At the LAK level, brunogeierite (Fe2GeO4) shows a net spin moment of 1.14 μB/atom. According to DFT-HSE06, monoclinic CsSbSe2 (P21/c) has a theoretical minimum direct band gap of 2.14 eV. At the PBE+D3 level, rhombohedral KIO3 (R3m) shows a lattice constant a of 6.214 Å and a unit-cell parameter c of 7.950 Å. At the rVV10 level, tetragonal Na2MnGe2Se6 (I4/mcm) (remark: in its own antiferromagnetic order) shows a net spin moment of 0.00 μB/atom.